r2SCAN run on Ir2Ga4In12O15 (#34) finished: cell volume per atom = 15.2 A^3/atom